First-principles data

* product complex of the gas-phase ligand exchange NbCl5 + Al(N(CH3)2)3 → Nb(N(CH3)2)Cl4 + Al(N(CH3)2)2Cl, multiplicity: singlet: ωB97X-D3(BJ) Al–Cl distance (bond formed in the reaction) 2.26 Å, aluminum-chlorine bond order from Mayer analysis for the bond that the reaction forms 0.65
* Li atom dissolved interstitially in amorphous WN, initial guess: largest voids, structure relaxed, mean across sites: RPBE on r2SCAN geometries (remark: the same calculation in r2SCAN missed its lab check; a learned potential made the glass; single hops understate the barrier to diffusion) single-hop diffusion barrier, easiest hop 1.35 eV, solution energy at the easiest hop's saddle against bulk Li 0.38 eV
* a-HfO2/a-InGaZn4O7 interface with a nearby oxygen vacancy, 2.0 Å into the amorphous InGaZn4O7 from interface 2, total charge +2, reaction: H in the O vacancy + H on a nearby anion → the vacancy + H2: r²SCAN (remark: one path at one site in one model; the H2 is bound to the site; only H's modes are counted; not checked against measurements) zero-point energy correction to the forward activation energy, with hydrogen -0.142 eV, zero-point energy correction to the forward activation energy, with deuterium -0.101 eV, ZPE correction to the reverse activation energy (H) -0.045 eV, ΔZPE‡_rev (D) -0.032 eV, ΔZPE of reaction for H -0.097 eV, difference in zero-point energy between products and reactants, with deuterium -0.069 eV
* oxygen vacancy in TiN(001)/m-ZrO2(010)/TiN(001) stack with 5.5 extra O atoms per nm², interface 2, m-ZrO2 side, 7.1 Å from the electrode's surface plane, site bonded to 4 Zr, 9.2×10¹³ /cm²: r²SCAN (remark: one site in one model; another charge is nearly as low) defect charge q for the Fermi level at that of the electrode 1 e, Bader charge transfer from defect to electrode, in electrons gained by the electrode 0.36, shortest Zr-Zr distance across the vacancy 3.59 Å
* polar orthorhombic (Pca21) HfO2 with Al on 6.25% of the cation sites and compensating vacancies on 1.56% of the O sites, film constrained in plane to the (001) net of the polar phase, biaxially strained by +3%, own lowest-energy orientation, alloy modeled by one Hf30Al2O63 SQS: r²SCAN (remark: not checked against measurements) smallest pseudocubic lattice constant 4.941 Å, intermediate pseudocubic lattice constant 5.161 Å, pseudocubic long-axis length 5.401 Å
* phosphosilicate glass with one P to eight Si (modelled as Si32P4O74), reaction P-O + NH3 → P-NH2 + H-O of one molecule with one P-O bond, at one 1.56 Å bond picked as typical, with the attacked P bonded to 4 O, and the leaving O to 1 P and 1 Si at an angle of 143° to the bond: r2SCAN+rVV10 (remark: not checked against measurements; the glass is a bond-switching model; other bonds change too) ΔE(free molecule + empty glass → pre-reaction complex) -0.61 eV
* Ca2Ni12As7 in P-6, no. 174, r2SCAN lattice parameters and atomic positions: LAK + Boltzmann transport with a constant mean free path (remark: not checked against measurements) relative resistivity change in a transverse magnetic field (orbital effect, averaged over three axes, B times mean free path of 100 T nm) 2.6 %, relative resistivity change in a transverse magnetic field (orbital effect, averaged over three axes, B times mean free path of 1000 T nm) 78 %, relative resistivity change from orbital motion in a longitudinal magnetic field, averaged over three axes at Bℓ = 100 T nm 1.5 %, relative resistivity change from orbital motion in a longitudinal magnetic field, averaged over three axes at Bℓ = 1000 T nm 30 %
* single gas-phase pair of neutral Sr and La atoms, lowest-lying state found, measured from the free-atom dissociation limit: scalar-relativistic ωB97M-V (remark: not checked against measurements) interaction potential at an internuclear distance of 0.35 Å 8261.1 eV, interaction potential at an internuclear distance of 0.4 Å 5650.2 eV, interaction potential at an internuclear distance of 0.45 Å 4040.5 eV, interaction potential at an internuclear distance of 0.5 Å 2994.8 eV, interaction potential at an internuclear distance of 0.6 Å 1729.2 eV, interaction potential at an internuclear distance of 0.7 Å 1013.8 eV
* In/InP(110) (single adatom, bare surface): transition-state theory on PBEsol with r2SCAN+rVV10's prefactor (remark: the same calculation in r2SCAN+rVV10 missed its lab check on barriers) k_hop,2 per path, second-easiest direction (T = 25 °C) 410 s⁻¹, k_hop,2 per path, second-easiest direction (T = 100 °C) 35000 s⁻¹, k_hop,2 per path, second-easiest direction (T = 250 °C) 5.4e+06 s⁻¹, k_hop,2 per path, second-easiest direction (T = 400 °C) 8.8e+07 s⁻¹
* amorphous InGaZnO4 of low density (5.53 g/cm³), O atom (bonded to 3 In; 2.65 Å from the defect) at an O vacancy (charge 0; the missing O was bonded to 2 In and 1 Ga; nearest metals In at 1.5 Å, Ga at 1.7 Å, In at 2.5 Å, Zn at 3.2 Å and In at 3.5 Å): r²SCAN (remark: such values missed their lab check; a learned potential made the glass) NQCC C_Q for ¹⁷O 5.62 MHz, ηQ 0.48
* amorphous Ga-Zn oxide (Ga:Zn = 1:1), O atom (bonded to 1 Ga and 3 Zn; 2.88 Å from the defect) at an O vacancy (charge +2; the missing O was bonded to 1 Ga and 3 Zn; nearest metals Ga at 2.5 Å, Zn at 2.6 Å, Zn at 2.7 Å, Zn at 2.8 Å and Ga at 3.6 Å): r²SCAN (remark: such values missed their lab check; a learned potential made the glass; includes a lasting rearrangement of the glass) NQCC C_Q for ¹⁷O -1.50 MHz, ηQ 0.82
* gas-phase reaction MoOF4 + Si(NH2)(OSiH3)3 → MoO(NH2)F3 + SiF(OSiH3)3, second reactant: a molecular model of an amino group on oxide; surface modeled: silicon oxynitride: ωB97X-D3(BJ) 298 K reaction entropy at 1 bar 4.9 J/(mol K), ΣZPE(products) − ΣZPE(reactants) -0.7 kJ/mol
* O-site N in amorphous In-Ga mixed oxide ([In]:[Ga] = 1:5), at an O site with original bond lengths of 1.87 and 1.94 Å (Ga–O) and 2.16 Å (In–O), EF at the CBM, relative to ½N2 and ½O2: HSE06 (relaxed in HSE06) (remark: a learned potential made the glass; not checked against measurements, and a related check on crystals missed; one site in one model; includes a lasting rearrangement of the glass) energy of formation for charge state +1 5.80 eV
* gaseous SiI3OC(CH3)(CHC(CH3)(O)), N2 bath gas at 100 Pa, reactant at 10 Pa: unimolecular rate theory on ωB97M-V//PBE0-D3(BJ) (remark: this method missed its lab check on main-group rates; faster routes may be missing) decadic logarithm of the maximum total rate coefficient for single-step unimolecular decomposition in s⁻¹ at 100 °C -1.6, decadic logarithm of the maximum total rate coefficient for single-step unimolecular decomposition in s⁻¹ at 200 °C 2.3, decadic logarithm of the maximum total rate coefficient for single-step unimolecular decomposition in s⁻¹ at 300 °C 4.8, decadic logarithm of the maximum total rate coefficient for single-step unimolecular decomposition in s⁻¹ at 400 °C 6.1, temperature giving an upper bound of 0.01 s⁻¹ on the total first-order rate constant for one-step unimolecular decomposition 90 °C
* initially bare TiN(100) after substitution of 2.8 N per nm², each by 2 O, reaction N(surface) + 2 H2O(g) → 2 O(surface) + NH3(g) + 1/2 H2(g), surface area of 0.71 nm² per cell: rev-vdW-DF2//r2SCAN+rVV10 (remark: not checked against measurements; a rebuilt layer, which a real surface needn't reach) mean reaction energy between zero coverage and this coverage -1.37 eV, average ΔE of reaction over the coverage range from 1.4 per nm² to the present coverage -1.39 eV
* hydroxylated monoclinic ZrO2 (-111) surface with a bridging OH density of 4.5 nm⁻², reaction O-H* + MoO2Cl2 → O-MoO2Cl* + HCl at a full inhibitor layer of butanal (bound by butanal + H* → C4H9O*; 3.0 per nm²), less one molecule per cell,, in-plane cell area 1.33 nm², pressure of the gas 10 Pa: transition-state theory on HSE06-D3(BJ)//r2SCAN+rVV10 (remark: not checked against measurements; from a constrained structure, not a true saddle; other bonds change too; the products lie above the transition state; with estimated vibrations) base-10 logarithm of the per-site net rate in s⁻¹ at 250 °C, assuming no competing reactions 2.3, base-10 logarithm of the per-site net rate in s⁻¹ at 400 °C, assuming no competing reactions 4.1, base-10 logarithm of the per-site net rate in s⁻¹ at 550 °C, assuming no competing reactions 4.1
* bare Mo(110), C atom (in C2H6In; bonded to 3 H and In) of the adsorbed product of the step InMe3 → InMe2* + Me*, coverage 0.89 per nm²: PBEsol ΔSCF on r2SCAN+rVV10 geometries (remark: not checked against measurements; the product may have lower forms; a charge-transfer final state, so the main line may lie higher) C 1s core-level shift relative to C bonded to 3 H and In in gas-phase InMe3, with the work function of the adsorbate-free surface added -0.98 eV
* diamond cubic Si in Fd-3m, Mg on Si's site, charge -2, atom: Si with 3 Si at 2.32 Å and 1 Mg at 2.50 Å, 2.5 Å from the defect: r2SCAN ΔSCF (remark: such values missed their lab check; one k-point can split like atoms by about 0.3 eV; the frozen core may make Si's shifts 10 to 20% too large) binding-energy shift of the Si 2p photoemission peak from its position in the defect-free material -1.58 eV, initial-state component of the silicon 2p XPS chemical shift, referenced to the defect-free host -1.55 eV, final-state relaxation contribution to the Si 2p BE shift from the perfect-lattice value -0.03 eV
* a Ga dangling bond (backed by two As and one O) near the interface of Al2O3 on Ga-terminated GaAs(001), 0.8 Å into the GaAs from interface 1, the upper cation-terminated (001) face of GaAs against Al2O3, total charge +1, reaction: Ga-H + H on an anion → bare Ga + H2: HSE06 + transition-state theory with a kT/h prefactor (remark: one path at one site in one model; not checked against measurements) lg(kf/s⁻¹), ZPE-corrected, at 125 °C 4.3, lg(kf/s⁻¹), ZPE-corrected, at 400 °C 8.1
* gaseous COBr⁺, singlet, cation of: bromooxocarbon: ωB97X-D3(BJ) r(C-O) 1.118 Å, r(C-Br) 1.731 Å, ∠Br–C–O 180 °
* adlayer of Me-amd on Ni/Si-terminated NiSi(111), 1.54 nm² cell, Me-amd: N,N'-dimethylacetamidinate: RPBE//rev-vdW-DF2 (remark: not checked against measurements; the surface itself rearranges; a forced packing, past saturation) Ē_f per adsorbate (θ = 5.2 nm⁻², zero of energy: CH4(g), NH3(g), H2(g)) 7.23 eV
* wurtzite GaN with B on 16.7% of the cation sites, (0001) film at +3% biaxial strain, one quasi-random Ga40B8N48 cell, lowest unconstrained path found for polarization reversal in 48 formula units: r2SCAN+rVV10 volume per cation site (TS) 22.06 Å^3, transition-state c/a ratio 1.611, calculated band-gap energy (at the transition state) 1.6 eV
* C2H5(ads) → C2H4(ads) + H(ads) on the Rh(111) surface: r2SCAN+rVV10//rev-vdW-DF2 (remark: the same calculation in rev-vdW-DF2 missed its lab check; the slab's lower magnetic state isn't used) activation barrier relative to the adsorbed reactant 0.32 eV
* the gas-phase dissociation NiF3 → NiF2 + F: PBE0-D3(BJ)//ωB97X-D3(BJ) (remark: not checked against measurements) D_0 1.94 eV